DFT results

Hf3N2 [P63mc] | DFT-r2SCAN | equilibrium crystal shape (ECS) elongation: 1.15 | flatness of the Wulff construction: 1 | percentage of total facet area from the dominant form in the equilibrium morphology: 50 % | Wulff-averaged surface energy: 2.194 J m-2 | 5 nm particle formation energy: -1.322 eV atom⁻¹ | particle sphericity from the Wulff construction: 0.94
N3Y4 [#166] | DFT-r2SCAN | equilibrium crystal shape (ECS) elongation: 1 | flatness of the Wulff construction: 1.1 | Wulff-averaged surface energy: 1.138 J m-2 | 5 nm particle formation energy: -1.485 eV atom⁻¹ | particle sphericity from the Wulff construction: 0.85
Al8Cu4Th [#139] | r2SCAN+rVV10 | equilibrium crystal shape (ECS) elongation: 1.03 | flatness of the Wulff construction: 1 | percentage of total facet area from the dominant form in the equilibrium morphology: 29 % | Wulff-averaged surface energy: 1.397 J m-2 | 5 nm particle formation energy: -0.134 eV atom⁻¹ | particle sphericity from the Wulff construction: 0.96
Al8CeCu4 [#139] | r2SCAN+rVV10 | equilibrium crystal shape (ECS) elongation: 1.04 | flatness of the Wulff construction: 1 | percentage of total facet area from the dominant form in the equilibrium morphology: 31 % | Wulff-averaged surface energy: 1.43 J m-2 | 5 nm particle formation energy: -0.159 eV atom⁻¹ | particle sphericity from the Wulff construction: 0.96